DFT results

| Formula | System | Method | Remark | d_avg of the bonds involved in the stretching mode [angstrom] |
|---|---|---|---|---|
| H-saturated Si(100)-2×1 (two H per dimer, one on each Si) | band of the antisymmetric C-H stretch of CH2 bonded to C and Si (mixed with the antisymmetric C-H stretch of CH2 bonded to two C; one mode per cell) at the reacting site after the step Si-H* + Si(nPr)Cl3 → Si-Si(nPr)Cl2* + HCl, in-plane cell area of 1.2 nm² | rev-vdW-DF2 | the product may have lower forms | 1.107 |